Computed values

We ran DFT (LDA) on CaCuTeF in P4/nmm, no. 129 (+0.75% biaxial strain in the (001) plane) and found that its atomic volume is 17.9 Å³ per atom.
We ran hybrid DFT (HSE06) on KNaAsH in P3m1, no. 156 (on the lattice of KNaPH) and found that its calculated Eg^dir is 2.001 eV.
We ran hybrid DFT (HSE06) on MgPbSn4Se6 in P2/m, no. 10 (+1.2% shear strain between [001] and [010]) and found that its calculated bandgap energy is 0.00 eV.
When RhPtNi2Ge2 in P4mm, no. 99 is calculated with PET-OMat-S (machine-learned potential) (remark: without LO-TO splitting), the top zone-centre optical mode is 285 cm-1.